Computed values

| Crystal | Case | Theory | Indium-115 quadrupole coupling constant eQV_zz/h [MHz] | ∫(ρ↑ − ρ↓) dV over the atom's Voronoi cell [electrons] |
|---|---|---|---|---|
| cubic In2O3 | nitrogen on the oxygen site adjacent to molybdenum on the indium site, charge +1, spin 1/2, on the In site with 6 O at a mean 2.19 Å, about C1 symmetry, nucleus: In with 6 O at 2.17 to 2.25 Å, 3.44 Å from the atom with the most spin | r2SCAN on HSE06 geometries | 164 | 0.002 |